CsCl-type CoFe was studied in RPBE, where its formation energy from the elements equals -0.09 eV atom⁻¹.
Within revTPSS, HfZrO4 (I41/a) (remark: doubtful: it includes the strain energy of another functional's geometry) is found to have a formation energy from the elements of -3.48 eV atom⁻¹.
Within rSCAN, CaPbTi2O6 (P4/mmm, #123) is found to have a formation energy from the elements of -3.00 eV atom⁻¹.
Within PBE, La3Ta2N3O4 (I-4m2, #119) (remark: doubtful: it includes the strain energy of another functional's geometry) is found to have a formation energy from the elements of -2.31 eV atom⁻¹.
LaRh3B2 (P6/mmm, #191) was studied in LDA (remark: doubtful: it includes the strain energy of another functional's geometry), where its formation energy from the elements equals -0.68 eV atom⁻¹.
Within PBE, ScYO3 (R3c, #161) is found to have a formation energy from the elements of -3.54 eV atom⁻¹.
Within vdW-DF-cx, BaPbSn2O6 (P4/mmm, #123) (remark: doubtful: it includes the strain energy of another functional's geometry) is found to have a formation energy from the elements of -1.98 eV atom⁻¹.
cubic lead zirconium oxide was studied in SevenNet-0 (machine-learned potential), where its formation energy from the elements equals -2.41 eV atom⁻¹.